Computed values

At the r²SCAN0 level, cubic Pb$_{7}$Se$_{8}$Sn (Fm-3m) shows a calculated minimum direct band gap of 1.058 eV.

At the DSH level, tetragonal ordered Mg$_{0.5}$Zn$_{0.5}$S (I-42d) shows a calculated minimum direct band gap of 4.607 eV.

According to GW (G0W0@PBEsol), tetragonal ordered Mg$_{0.6}$Zn$_{0.4}$O (I4/mmm) (external pressure of 12 GPa) has a calculated minimum direct band gap of 5.676 eV.

At the WC level, monoclinic MgS$_{6}$Sr$_{5}$ (C2/m) shows a calculated minimum direct band gap of 2.912 eV.

At the HSE06@PBE level, tetragonal Al$_{3}$AsP$_{2}$ (I-4m2) (+0.5% biaxial strain parallel to (110)) shows a calculated minimum direct band gap of 2.574 eV.

At the DD-r²SCANH level, rhombohedral AgCa$_{2}$IO$_{6}$ (R3) shows a calculated minimum direct band gap of 4.232 eV.

According to HSE06, rhombohedral La$_{2}$O$_{6}$SnSr (R-3) (under uniaxial strain of -1.5% in the [11-20] direction) has a calculated minimum direct band gap of 5.909 eV.

According to MS2, tetragonal LaVO4 (I41/amd) has a calculated minimum direct band gap of 3.344 eV.

According to HSE06, Cd7SeTe6 (R3m) has a calculated minimum direct band gap of 1.280 eV.

According to TASK, cubic PbSe$_{2}$ (Pa-3) (+1.2% biaxial strain parallel to (111)) has a calculated minimum direct band gap of 1.319 eV.

According to PBEsol+D3(BJ), orthorhombic MgO$_{3}$Si (Pmma) has a calculated minimum direct band gap of 4.763 eV. Experiment gives MgO3Si (enstatite, Pbca) a band gap of 8.8 eV (300 K, normal-incidence specular reflectance).

According to GW (G0W0@HSE06), SO3 (P21/c) (+3% biaxial strain in the (010) plane) has a calculated minimum direct band gap of 9.852 eV.